When GaPO4·H2O (#15) is calculated with r2SCAN meta-GGA, the 4s-projected electron count per Ga site in the occupied bands is 0.5, the occupied Ga 4s band centre relative to the VBM is -7.56 eV, the 4p-projected electron count per Ga site in the occupied bands is 0.8, the occupied Ga 4p band centre relative to the VBM is -5.19 eV, the 1s-projected electron count per H site in the occupied bands is 0.4 and the occupied H 1s band centre relative to the VBM is -7.59 eV.
When HfTcCoSn (#216) is calculated with r2SCAN meta-GGA, the plasma frequency ωp is 0.33 eV and the vF,rms is 2.25 ×10⁵ m/s.
We ran r²SCAN+rVV10 on CsScBr4 (#15) and found that its avg. Bader charge (Cs) is 0.87 e, its avg. Bader charge (Sc) is 1.92 e and its avg. Bader charge (Br) is -0.70 e.
We ran r2SCAN meta-GGA on YCoGe3 (#107) and found that its E_f is -0.47 eV per atom.